4H-SiC in P63mc, Si on C's site next to interstitial C, 4H polytype, charge 0, on the C site with 4 Si at 1.89 Å by r²SCAN (remark: such values missed their lab check) → initial-state C 1s binding-energy shift from the perfect crystal (one atom 0.9 Å from the defect's centre) -0.24 eV, initial-state C 1s binding-energy shift from the perfect crystal (one atom 2.3 Å from the defect's centre) 0.01 eV, initial-state C 1s binding-energy shift from the perfect crystal (one atom 2.7 Å from the defect's centre) -0.39 eV, initial-state C 1s binding-energy shift from the perfect crystal (one atom 2.8 Å from the defect's centre) -0.27 eV, initial-state C 1s binding-energy shift from the perfect crystal (one atom 3.0 Å from the defect's centre) 0.04 eV, initial-state C 1s binding-energy shift from the perfect crystal (one atom 3.2 Å from the defect's centre) 0.02 eV